First-principles data

We ran MACE-MPA-0 (machine-learned potential) on orthorhombic InGaSb2 (indium gallium antimonide) (space group Pmn21) and found that its formation energy is -0.1 eV per atom.

When orthorhombic RbNaO2 (rubidium sodium oxide) (space group Pmmn) is calculated with PBE+D3, the formation energy is -1.2 eV per atom.